DFT results

With MS0, we obtain for Ge3Bi12Si2Te19 (P31m) (distant pair) (remark: doubtful: it includes the strain energy of another functional's geometry) a pair interaction energy (negative = attractive) of -0.501 eV.